Calculations on LaYCN2O2 (P3m1) (at 5 GPa) with GW (G0W0@PBE) yield a calculated electronic band gap of 5.09 eV.
Calculations on Al2CO (P-4m2) with DFT-HSE06 yield a calculated electronic band gap of 1.92 eV.
With SevenNet-l3i5 (machine-learned potential), we obtain for YPd (Cmcm) (remark: without LO-TO splitting) a maximum zone-center phonon frequency (no LO-TO splitting) of 145 1/cm.
With MACE-MPA-0 (machine-learned potential), we obtain for GaIn₅P₄Sb₂ (C222) an incompressibility of 56 GPa.
Calculations on the Sc-Ru-Ga compound ScRuGa (Imma) with DFT-r2SCAN yield a formation energy from the elements of -0.64 eV/atom.
With rev-vdW-DF2, we obtain for AgZnGe (silver zinc germanide) (F-43m) a formation energy from the elements of 0.17 eV/atom.
Calculations on MgScZnPt (P4mm) with rSCAN (remark: doubtful) yield an average Fermi velocity of 5.556 10⁵ m/s.
With AM05, we obtain for LaAuZnP₂ (lanthanum gold zinc phosphide) (P3m1) (remark: doubtful: the gap is so narrow that the bands may be crossed or inverted) a calculated minimum direct band gap of 0.245 eV.
Calculations on K₃La₃S₃SeTe₂ (Cm) with DFT-r2SCAN yield an average volume per atom of 32.9 Å³/atom.
With HISS, we obtain for the Ru-Al compound RuAl₂ (Fddd) (-1.5% uniaxial strain parallel to [010]) an average volume per atom of 13.3 Å³/atom.
With rVV10, we obtain for Pt3GeSe4Te4 (Cm) a ρ of 8.316 g/cm^3, an average nearest-neighbour interatomic distance of 2.648 Å, a lattice constant a of 10.91 Å, a unit-cell edge length b of 7.931 Å, a c-axis lattice parameter of 8.708 Å and a β (conventional cell) of 128.1 degrees.
With HISS, we obtain for TiAu2Zn (P4/mmm) (on the lattice of ScAu2Zn) a magnetic moment of 0.32 μB/atom.